WMoS2Te2, neutral S-on-Te antisite (next to 2 Mo and 1 W) in a sheet, 36-atom cell
functional: LDA
remark: doubtful
ionisation energy: 4.6 eV

chromium gallium carbide MAX phase, Hg_{Ga} defect, 1 of 8 replaced
functional: r2SCAN
unit cell dimension a: 2.930 Å
c lattice constant: 12.56 Å
mean distance between the dopant and its 12 nearest neighbours: 2.849 Å
volume change per atom: 7.238 %